{"formula": "single sodium atom on the (100) face of tungsten", "xc": "r2SCAN+rVV10", "remark": "this method missed its lab check on barriers; the program warned about an electronic state; the slab's magnetism may be an artefact", "Ed (hopping, second easiest direction) [eV]": 0.128}